Calculated properties

At the r²SCAN on HSE06 geometries level, a Si_C center in zinc-blende silicon carbide (3C polytype, charge +1, spin 1/2, about Cs symmetry, nucleus: C with 4 Si at 1.85 to 1.91 Å, 3.15 Å from the atom with the most spin, mean of 2 alike) shows a local spin population from Voronoi analysis of 0.067 electrons.
At the r²SCAN on HSE06 geometries level, an Ir_Hf center in monoclinic hafnia in P21/c (charge -2, spin 1/2, about C1 symmetry, nucleus: Ir with 4 O at 1.93 to 2.08 Å and 1 Hf at 2.85 Å, part of the defect and with the most spin) (remark: this charge is never the stable one) shows a local spin population from Voronoi analysis of 0.804 electrons.
At the HSE06 level, a Ga_Si-Se_Si pair in Si (silicon) (charge 0, spin 1/2, about C3v symmetry, nucleus: Si with 3 Si at 2.34 Å and 1 Se at 2.49 Å, with the most spin, mean of 3 alike) (remark: probably depends on the cell's size) shows a local spin population from Voronoi analysis of 0.111 electrons, an integrated s spin density inside the atomic PAW sphere of 0.004 electrons, an atomic p spin population ρp (PAW sphere) of 0.036 electrons and a d-orbital spin population in the atom's PAW sphere of 0.001 electrons.
At the r²SCAN on HSE06 geometries level, a F_O-H_i pair in cubic yttria (charge -1, spin 1/2, about C1 symmetry, nucleus: Y with 6 O at 2.24 to 2.38 Å, 3.66 Å from the atom with the most spin) shows a local spin population from Voronoi analysis of 0.138 electrons.
At the PBEsol on HSE06 geometries level, Mo on Al's site in wurtzite AlN in P63mc (charge 0, spin 1/2, about Cs symmetry, nucleus: Al with 4 N at 1.87 to 1.91 Å, 3.3 Å from the atom with the most spin, mean of 2 alike) (remark: the ground state is unsure) shows a local spin population from Voronoi analysis of 0.004 electrons.